* MgCs2SiS4 (Fddd): HSE06 V/N 32.7 Å³/atom
* TaTi2O2N3 (Cmcm): HSE06 V/N 11.7 Å³/atom
* Al2ZnZr (P4/mmm): r²SCAN V/N 16.7 Å³/atom
* Al2BeSiO6 (P-1): r2SCAN+rVV10 V/N 9.5 Å³/atom
* ordered CaSe0.5S0.5 (R-3m): r2SCAN+rVV10 V/N 24.3 Å³/atom
* SnCr3C6SbTe2 (P3m1): r²SCAN V/N 18.7 Å³/atom
* CaBiCoSc2I4 (R3m): r2SCAN+rVV10 V/N 31.8 Å³/atom
* In5LiSe8 (P4_332): r2SCAN+rVV10 V/N 25.6 Å³/atom
* Cu4Ni15Fe (P2_1/m): r²SCAN V/N 10.8 Å³/atom
* scandium digermanate (Sc2Ge2O7) (P4_12_12): r²SCAN V/N 11.6 Å³/atom
* Ba3Ir (P63/mcm): r2SCAN+D3 V/N 49.1 Å³/atom
* ordered Ge0.125Si0.875 (P6_3mc): HSE06 V/N 20.4 Å³/atom
* Sc2HfPb2N2 (P-3m1): r²SCAN V/N 17.9 Å³/atom
* SnSb2Te (R3m): r2SCAN+rVV10 V/N 31.7 Å³/atom
* Ta2Hg2O7 (Fd-3m): r2SCANh V/N 13.0 Å³/atom
* AlNi12Ti3 (Im-3m): r²SCAN V/N 11.3 Å³/atom